Simulation summary

A substitutional vanadium dopant in diamond cubic elemental silicon [Fd-3m] (charge 0, spin 1/2, about D2d symmetry, nucleus: V with 4 Si at 2.45 to 2.46 Å, part of the defect and with the most spin) was studied in DFT-HSE06 (remark: not checked against measurements; the ground state is unsure; sensitive to the k-mesh), where its quadrupole coupling eQVzz/h of ⁵¹V equals -5.10 MHz and its field-gradient asymmetry η equals 0.00.